Simulation summary

Compound; System; Method; Remark; Result
a-InGaZnO₄ (cooling rate 3 K/ps); "metal with a share of the trapped electrons at interstitial H (charge -1; with two electrons trapped on metals)"; HSE06 ΔSCF on r2SCAN geometries; "not checked against measurements; a learned potential made the glass; without the cell's charged background, about 0.2 eV higher per unit of positive charge; some sites may ionize in a larger cell; some sites aren't minima in HSE06; most sites include a lasting rearrangement of the glass; most sites are probably less stable than at charge +1"; "In 3d BE shift vs. the defect-free film's In mean (average of 28 In sites) -0.54 eV; In 3d BE shift vs. the defect-free film's In mean (lowest of 28 In sites) -1.46 eV; highest In 3d core-level shift among 28 In sites, relative to the mean In 3d binding energy of the defect-free film -0.08 eV; mean In 3d binding energy of the 6 sites bound to 3 O minus that of all In atoms in the defect-free film -0.56 eV; mean In 3d binding energy of the 16 sites bound to 4 O minus that of all In atoms in the defect-free film -0.49 eV; mean In 3d binding energy of the 6 sites bound to 5 O minus that of all In atoms in the defect-free film -0.68 eV"
a-In–Ga–Zn–O with cation ratio In:Ga:Zn = 1:3:2; "O atom (neighbours Zn at 1.90 Å (which has 4 O), Ga at 1.91 Å (4 O), Ga at 1.93 Å (4 O); 1.77 Å from the defect) at an O vacancy (charge +1; the missing O was bonded to 2 Ga and 1 Zn; nearest metals Ga at 1.7 Å, Ga at 1.7 Å, Zn at 2.6 Å, Ga at 3.3 Å and Zn at 3.5 Å)"; LAK on r2SCAN geometries; "a learned potential made the glass; this form is never the stable one in HSE06"; "local s spin magnetization inside the PAW sphere 0.010 electrons; p-electron spin moment of the atom within its PAW sphere 0.059 electrons"